1. In$_{3}$Ta$_{2}$S$_{4}$(0001) surface (space group R$\bar{3}$m, no. 166): vdW-DF3-opt2 specific surface energy 0.32 J/m^2
2. Mg$_{3}$Pd$_{20}$Si$_{6}$ (space group F$\bar{4}$3m, no. 216): r²SCAN density ρ 8.86 g/cm³, energy above the convex hull of competing phases 84 meV/atom, cohesive energy 4.55 eV per atom, DOS at E$_{F}$ 0.43 per eV per atom
3. Rh$_{2}$NbSn(112) surface (space group I4/mmm, no. 139): learned potential, on a structure that it relaxed and DFT didn't E$_{ads}$ of CO (MLIP energy and geometry, no DFT relaxation) -1.42 eV
4. Ga2SiO4 (space group Pna21): r²SCAN ΔH$_{f}$ -2.16 eV per atom
5. Ni$_{5}$Pd$_{7}$ (space group C2/m, no. 12): r²SCAN density ρ 10.72 g/cm³, energy above the convex hull of competing phases 32 meV/atom, cohesive energy 4.32 eV per atom, DOS at E$_{F}$ 0.79 per eV per atom
6. La$_{2}$ON (space group I4$_{1}$/amd, no. 141): r²SCAN+rVV10 ΔH$_{f}$ -2.43 eV per atom
7. Ni5O8 (space group R-3m), neutral Ni vacancy, Ni-rich: r²SCAN+U defect formation enthalpy ΔH$_{f}$ 4.91 eV
8. Y$_{2}$Th$_{2}$UO$_{10}$(01$\bar{1}$5) surface (space group R$\bar{3}$m, no. 166): r²SCAN specific surface energy 0.90 J/m^2
9. NaY$_{2}$Rh$_{2}$O$_{7}$ (space group Cmc2$_{1}$, no. 36): r²SCAN+rVV10 cell volume per atom 11.9 Å³/atom
10. CsSc$_{22}$C$_{17}$ (space group P$\bar{1}$, no. 2): r²SCAN density ρ 3.50 g/cm³, cohesive energy 5.98 eV per atom, DOS at E$_{F}$ 0.369 per eV per atom
11. BaOs$_{2}$B$_{2}$ (space group Fddd, no. 70): r²SCAN magnetic moment per atom 0.00 μB/atom
12. Hf$_{3}$HgB$_{4}$Bi (space group P3m1, no. 156): PBEsol cell volume per atom 14.3 Å³/atom